Simulation summary

TASK predicts that substitutional C on an O site near the amorphous SiO2/amorphous InGaZnO4 interface (1.2 Å from interface 1 on the amorphous SiO2 side) (remark: one site in one model; includes a wider rearrangement of the stack; an unsure charge correction; its depth differs with its charge; the same calculation in HSE06 missed its lab check) has a transition level above valence band of amorphous InGaZnO4 (+6/+4) of 0.40 eV.